Calculated properties

Task: estimate the DFT-LDA result for a sheet of ScSb3Se4Te2.
Answer: calculated lowest direct band-gap energy E_dir 1.075 eV